Compound; Space group; System; Functional; Remark; Result
amorphous indium zinc oxide with an atomic In:Zn ratio of 1:2; -; "O atom (of a hydroxyl; neighbours Zn at 2.03 Å (which has 5 O), Zn at 2.05 Å (4 O), In at 2.26 Å (6 O); H at 0.969 Å; 0.97 Å from the defect) at interstitial H (charge +1; as a hydroxyl; nearest metals Zn at 2.4 Å, Zn at 2.4 Å, Zn at 2.5 Å, Zn at 2.6 Å and In at 2.8 Å), 1 eV broadening, energy scale calibrated to ZnO's measured peak"; r2SCAN with half a core hole; "such values missed their lab check; a learned potential made the glass"; "onset energy of the oxygen K-edge NEXAFS spectrum at the 0.25 Mb level 533.61 eV; centre of gravity of the oxygen K-edge X-ray absorption spectrum over 528–548 eV 539.92 eV; O K-edge XAS peak position (1st of 2 peaks) 536.8 eV; O K-edge absorption peak energy (2nd of 2 peaks) 539.1 eV"
dissociation of adsorbed Al(CH3)2Cl2 into adsorbed Al(CH3)Cl2 and CH3 on the Al-terminated (110) surface of D0₂₃ ZrAl3; -; -; r2SCAN+rVV10//rev-vdW-DF2; this method puts whole depositions too far uphill; energy change of the surface reaction, each species adsorbed on its own -0.46 eV
OOH adsorbed on Ru(0001) precovered with 3.1 Me-amd per nm²; -; 1.59 nm² cell, Me-amd: N,N'-dimethylacetamidinate; rev-vdW-DF2; "this method missed its lab check on clean surfaces; an adsorbed state may be short-lived; a bond is so stretched that an adsorbate may be little more than its pieces; includes a transfer of charge that depends on the cell, and is probably overstated; the clean surface was searched harder than the layer; the clean surface's cell may differ in width"; ΔE_ads relative to the clean surface (positive = weaker adsorption) 0.29 eV
iridium; Fm-3m, No. 225; cleavage through a sheet of Li on Ir sites in the (111) plane, 3.91 Li per nm² or 1 per 4 primitive cells of the plane, neutral cell, cut between atomic planes 2.22 Å apart, with Li in the crystal before cleaving; r2SCAN; -; "partial charge on lithium from Bader analysis 0.86 e; shortest lithium-iridium distance 2.705 angstrom; expansion perpendicular to the sheet -0.02 angstrom"
4H-silicon carbide; -; S–C complex (S_{C}–C_{i}), on the hexagonal site of C, net spin 0 μB at charge +2 and 1 μB at charge +1; HSE06; "it has rearranged away from the named sites; the pair isn't bound at some charges; other motions may carry the capture; the carrier changes its orbital on the way; such barriers missed their lab check, and real ones can be far lower"; non-radiative electron-capture barrier by Marcus theory, starting from charge state +2 0.40 eV
bixbyite yttrium(III) oxide; -; Hf–vacancy complex (Hf_{Y}–V_{Y}), in the lowest form on its migration path; HSE06; "a rival form or path lies close; not checked against measurements"; "relaxation volume at charge -2, Fermi level at the top of the valence band 2.9 Å^3; relaxation volume ΔV_rel of the -2 charge state, Fermi energy at the conduction band edge -6.4 Å^3"
amorphous In-Ga-Zn-O (In:Ga:Zn = 1:2:1); -; "Ga atom (bonded to 4 O and 1 H; to 4 O without the defect; 1.88 Å from the defect) at interstitial H (charge -1; as H on metal; nearest metals Zn at 1.7 Å, Ga at 1.9 Å, Zn at 2.4 Å, Ga at 2.5 Å and In at 3.4 Å)"; LAK on r2SCAN geometries; "such values missed their lab check; a learned potential made the glass; usually not the lowest form at this charge"; ⁷¹Ga C_Q -20.9 MHz
GaN(0001), with H on three in four of the top Ga atoms; -; recoil ejection of GaH from the surface, kick along the outward normal to the group GaH as a whole, which has 3 Ga-N bonds to the surface and whose Ga lies 1.55 Å below the highest atom, 1.05 nm² cell at 0 K; r2SCAN+rVV10 on r2SCAN geometries; not checked against measurements; E_removal (neutral GaH to infinite separation, unrelaxed) 7.96 eV
α-quartz SiO2; P3221; Zr on Si's site next to interstitial O, net spin 1 μB at charge +1 and 0 μB at charge 0; DD-r2SCAN; it has rearranged away from the named sites; "ε(+1/0) − E_v 3.33 eV; E_c − ε(+1/0) 7.25 eV"
amorphous Ta2O5 with a surface OH density of 4.7 nm⁻²; -; "Cl atom (in Cl3Si; bonded to Si; one of 3 alike) of reacted SiCl4 (split into Cl3Si (on O) and Cl (with no bond to the surface)), coverage 0.79 per nm²"; HSE06 ΔSCF on r2SCAN+rVV10 geometries; "not checked against measurements; one small patch, and a learned potential made the glass; the surface is metastable, as it has a lower form; other products may be lower"; E_B(Cl 2p3/2) − E_B(Cl 2p3/2, Cl bonded to Si in SiCl4 gas) -2.44 eV
carbon; Fd-3m, No. 227; B–vacancy pair (B_{C}–V_{C}), net spin 1 μB at charge -2 and 0 μB at charge -3; HSE06 + one-dimensional multiphonon theory; "the pair isn't bound at some charges; an unsure charge correction; the repulsion is overstated; such values missed their lab check badly, and real capture can be far faster"; "electron capture cross section by direct multiphonon emission at room temperature for the defect in charge state -2 1.5e-21 cm²; electron capture cross section by direct multiphonon emission at 150 K for the defect in charge state -2 2.9e-23 cm²; electron capture cross section by direct multiphonon emission at 450 K for the defect in charge state -2 8.5e-21 cm²; electron trapping coefficient at room temperature via direct multiphonon emission, trap charge state -2 prior to capture 2.5e-14 cm³/s; E_σ for electron capture near 300 K, initial charge state q = -2 0.12 eV"
SiH3N(C(CH3)(NCH(CH3)2))(CH(CH3)2) adsorbed on Cu(111); -; -; rev-vdW-DF2; "this method missed its lab check; a lower, chelated state may have been missed"; "adsorption energy ΔE_ads (exothermic negative) -0.90 eV; formation energy relative to CH4(g), NH3(g), SiH4(g) and H2(g) 5.58 eV"
SiH2I2* dissociation to SiH2I* and I* on the Co/Si-terminated CoSi(100) surface at a preadsorbed CH2CHCH2 coverage of 3.4 nm⁻²; -; 1.17 nm² cell; RPBE//rev-vdW-DF2; "not checked against measurements; the layer rearranges into a higher form than its reference, and a lower one may exist; it may split as it lands"; energy change of the surface reaction, each species adsorbed on its own -0.75 eV
amorphous Nb2O5; -; reaction Nb-O + NH3 → Nb-NH2 + H-O of one molecule with one Nb-O bond, at one 2 Å bond picked as typical, with the attacked Nb bonded to 6 O, and the leaving O to 2 Nb at an angle of 148° to the bond, in the product; r2SCAN+rVV10; "a learned potential made the glass; other bonds change too; the attacked bond doesn't fully break"; "atoms-in-molecules (AIM) charge on the Nb undergoing attack 2.84 e; Bader charge q(O) of the leaving atom -1.25 e; AIM charge on the nitrogen atom from the reactant molecule -1.37 e; AIM charge on the hydrogen atom being transferred 0.65 e"
amorphous indium zinc oxide with an atomic In:Zn ratio of 5:1; -; "O atom (neighbours Zn at 2.05 Å (which has 5 O), In at 2.14 Å (5 O), In at 2.17 Å (6 O), In at 2.17 Å (5 O); 3.39 Å from the defect) at an O vacancy (charge +2; the missing O was bonded to 3 In and 1 Zn; nearest metals Zn at 1.3 Å, In at 2.3 Å, In at 2.4 Å, In at 2.9 Å and Zn at 3.2 Å)"; LAK ΔSCF on r2SCAN geometries; "not checked against measurements; a learned potential made the glass; includes a lasting rearrangement of the glass; without the cell's charged background, about 0.2 eV higher per unit of positive charge"; O 1s core-level shift (CLS) from the mean O binding energy in the pristine film 0.45 eV
iridium monosilicide; Pnma, No. 62; free-standing 1.88 nm thick (001) film, 24 atomic layers, both faces Si-terminated and cut 0.89 Å above the next Ir layer; r2SCAN; not checked against measurements; "energy ΔE above the bulk crystalline phase (T = 0 K) 0.224 eV per atom; effective surface energy γ_eff at 0 K (excess energy per nominal area) 2.38 J m-2"